DFT results

TASK predicts that half-Heusler RuTeZr has an average electron effective mass of 0.41 m0. DFT (PBEsol) predicts that trigonal barium calcium tantalate [P-3m1] (shear strain of +1.5% between the [1-100] and [11-20] directions) has a strain-induced change in total energy of 0.820 meV per atom and a shear stress σ_s of 1.210 GPa. r2SCAN+D3(BJ) gives trigonal InS3Si [P-31m] a hole effective mass (harmonic mean over directions) of 1.672 m0. TM predicts that MgZr3Pt2PdAl2 [Amm2] has a DOS within ~0.2 eV of E_F of 0.519 states/eV per atom. DFT (r2SCAN) predicts that BaPtZn [P63/mmc] has a DOS within ~0.2 eV of E_F of 0.417 states/eV per atom. PBEsol+SOC gives cubic AgNi7 [Fm-3m] (lattice fixed to that of Pd7Ag) a largest local magnetic moment (spin contribution) of 0.763 Bohr magnetons and a maximum on-site orbital magnetic moment (absolute value) of 0.099 Bohr magnetons. DFT (PBEsol) predicts that rhombohedral FeNaSe3 [R-3] has a calculated density of 5.040 g/cm^3, a mean NN distance of 2.478 Å, an a-axis length of 6.645 Å, a unit-cell edge length c of 16.32 Å and a mean distance between the selenium site and the 2 closest atoms of 2.381 Å. hybrid DFT (HSE06) predicts that tetragonal AsCd2Cl [I-42d] has an average volume per atom of 30 Å³/atom.